Simulation summary

RPBE//r²SCAN+rVV10 gives the etch step (*N)2(*NH)GeF + HF(g) + H2O(g) → (*N)2GeF2···*NH2 + H2O(g) (HF adding across the Ge-N back bond (to *NH), with H2O as the proton's relay; Ge in place of the reacting Si atom) on β-Si3N4(0001) with a mixed termination of 6.0 NH2 nm⁻² and 6.0 NH nm⁻² (lateral cell size: 1.50 nm²) (remark: not checked against measurements; a proton is already shared or passed in the adsorbed state) a co-adsorption energy of both molecules before reaction (negative if bound) of -0.61 eV. ωB97M-V//r²SCAN+rVV10 with a CCSD(T) cluster correction gives the etch step (*NH)3SiF + HF(g) + HF(g) → (*NH)2SiF2 + *NH2 + HF(g) (HF breaking the Si-N back bond, with a second HF as the proton's relay; NH in place of three of the site's O neighbours) on α-cristobalite SiO2(101) with 4.9 single Si-OH groups per nm² (in-plane supercell area: 1.63 nm2) (remark: not checked against measurements; a proton is already shared or passed in the adsorbed state) a co-adsorption energy of both molecules before reaction (negative if bound) of -0.84 eV.